ordered PdSn0.5Ge0.5 (space group Pmn2_1, No. 31)
functional: r²SCAN
calculated band gap: 0.00 eV

rock-salt MgS (space group Fm-3m), (001) surface, 5.2 Å film
functional: HSE06@PBE
calculated band gap: 4.34 eV

NaBiAsBr (space group R3m, No. 160), 2D slab, 2-layer stack
functional: HSEsol
remark: doubtful: the step to a band edge, which was taken from another method's bands, may not hold here
calculated band gap: 0.00 eV

ordered Hg0.5Zn0.5S (space group P3m1, No. 156)
functional: HSE06@PBE
calculated band gap: 1.30 eV

wurtzite BeSe (space group P63mc)
functional: HSE03
calculated band gap: 4.00 eV
experiment: BeSe (adamantine, F-43m): band gap 4.3 eV (300 K)

wurtzite gallium(III) nitride(11-20) surface (space group P6_3mc, No. 186), d_slab = 14.3 Å
functional: WC
calculated band gap: 1.91 eV
experiment: bulk GaN (wurtzite, P63mc): band gap 3.4 eV (at Γ)

ordered Al0.25In0.25Ga0.5Sb0.5As0.5 (space group Pm, No. 6)
functional: r²SCAN
remark: doubtful: so small a gap may close between the k-points
calculated band gap: 0.05 eV

β-Li2SO4 (space group P21/c)
functional: SCAN
calculated band gap: 6.81 eV

SnPb2HgSeTe3 (space group Pm, No. 6)
functional: LDA
calculated band gap: 0.00 eV

Pd5Pt3Se8 (space group P1, No. 1)
functional: r²SCAN
remark: doubtful: so small a gap may close between the k-points
calculated band gap: 0.09 eV

CuAl5 (space group Cmmm, No. 65)
functional: LDA
calculated band gap: 0.00 eV

Ga5P4Sb (space group Imm2)
functional: PBE0@PBE
calculated band gap: 1.93 eV